Calculated properties

At the HSE06 ΔSCF on r²SCAN+rVV10 geometries level, a surface O atom (bonded to H and Mg, and to Si of the adsorbate; donating an H bond to O; 0.7 Å above the adsorbate-free surface's top heavy atom) beside intact adsorbed SiH2Cl2 on MgO with a hydroxylated (111) face carrying bridging OH at an areal density of 13.1 nm⁻² (surface coverage 1.09 nm⁻²) (remark: its lab check passed, but had no case like this; at best metastable, as a reacted form is lower; a bond of the surface opens) shows an O 1s binding energy (referenced to the vacuum level of the adsorbate-free surface, calibrated to one measured line) of 535.36 eV and an O 1s CLS relative to the substrate component of 3.28 eV.
At the r²SCAN+rVV10 level, the reaction Al(DME)* + 3 F* → AlF3(DME)(g) (DME = 1,2-dimethoxyethane) at the added Al atom (originally bonded to 5 F) on α-AlF3(01-12) with one added AlF3 unit (1.92 nm² cell) (remark: not checked against measurements; a state may be metastable) shows a desorption energy of the etching product of 3.83 eV.
According to RPBE//r²SCAN+rVV10, the reaction O-H* + ZnCl2 → O-ZnCl* + HCl (first ligand exchange) on β-phase Ga2O3(010) surface after hydroxylation, with areal densities of 5.8 nm⁻² for terminal OH and 5.8 nm⁻² for bridging OH (in-plane supercell area 1.37 nm²) (remark: r2SCAN+rVV10 missed its lab check on barriers; a higher saddle may lie on the way; a lower path may exist; the saddle covers only a later part of the step; the saddle covers only part of the step) has an energy barrier of the reverse surface reaction, from adsorbed products of 1.15 eV.
At the HSE06 level, vacancy-compensated P42/nmc ZrO2 with 6.25 cation% Al and 1.56% of the O sites empty (dopants filling adjacent cation layers in sequence, layer normal along c of the polar phase) (Zr30Al2O63 supercell, cell shape and volume relaxed to zero stress) (remark: not checked against measurements) shows an average high-frequency dielectric constant ε_∞ of 4.62.